zinc blende magnesium selenide
functional: HSE06 hybrid DFT
lattice constant a: 5.944 Å
density: 3.266 g/cm³
mean distance to the nearest neighbour: 2.574 Å
mean distance from Se to its 4 nearest neighbours: 2.574 Å
expt.: MgSe (phase not stated): density 4.21 g/cm³

tetragonal Be$_2$SrP$_2$ in I4/mmm
functional: DFT-LDA
hole mass (harmonic mean over directions): 0.191 m_e

orthorhombic Al$_4$RuMo in Cmmm
functional: PET-OMAD-S (machine-learned potential)
shear modulus (Hill average): 57.29 GPa
Young's modulus (Hill average): 152.4 GPa
Poisson's ratio (Hill average): 0.330
longitudinal speed of sound in a polycrystal: 6.194 km/s
transverse speed of sound in a polycrystal: 3.121 km/s
elastic Debye temperature: 428.7 K

VGaO2 in R-3m, (11-20) surface, 5.5 Å film
functional: r2SCAN+rVV10
surface energy: 1.31 J/m2

orthorhombic Sr$_2$SnO$_4$ (strontium orthostannate) in Cmce, Rb$_{\mathrm{Sr}}$ center, site fraction 1/8
functional: HSE06 hybrid DFT
lattice constant a: 5.768 Å
lattice constant b: 12.59 Å
lattice constant c: 5.817 Å
mean distance from the doped site to its 8 nearest neighbours: 2.917 Å
change in volume per atom: 1.904 %

rhombohedral IrLi$_6$KO$_6$ in R-3m, neutral Ir$_{\mathrm{Li}}$ center, 28-site supercell, all Δμ = 0 relative to the elemental phases
functional: r2SCAN meta-GGA
formation energy: 5.03 eV

orthorhombic ZnHgSSe(110) surface in P222$_1$, film thickness 16.3 Å
functional: AM05
electron affinity: 4.40 eV

tetragonal Pt$_9$ZrMg$_2$ in P4/mmm, Ni$_{\mathrm{Pt}}$ center (site 1 of 4), site fraction 1/18
functional: DFT (PBEsol)
density of states within about 0.4 eV of the Fermi level: 0.703 states/eV per atom